Computed values

## Mo(110)/wz-Al$_{0.67}$Sc$_{0.33}$N(0001)/Mo(110) heterostructure under short-circuit conditions, 8 cation planes thick, ordered alloy with zigzag chains of the rarer cation, bcc Mo strained to fit the film, single domain, with 1/3 O added for each outermost cation at its top interface, polarized toward the top interface
TASK on r²SCAN+rVV10 geometries results
remark: the same calculation in HSE06 missed its lab check; an interface reacted
n-type Schottky barrier with polarisation pointing away from the interface: 1.30 eV
electron injection barrier at the electrode to which the polarization points: 1.60 eV
depth of the valence-band maximum below the electrode Fermi level (P away from the interface): 2.65 eV
hole injection barrier at the electrode to which the polarization points: 2.35 eV

## the gas-phase oxidative addition Ru(dmbd)(CO)2 + HF → RuH(dmbd)F(CO)2, dmbd: 2,3-dimethylbutadiene
ωB97X-D3(BJ) results
r(F···H) in the product (cleaved bond): 2.48 Å
product Mayer bond order for the broken fluorine–hydrogen bond: 0.00
distance between the newly bonded Ru and F atoms in the product: 2.05 Å
MBO(Ru–F) for the new bond in the product: 0.53
distance between the newly bonded Ru and H atoms in the product: 1.57 Å
MBO(Ru–H) for the new bond in the product: 0.89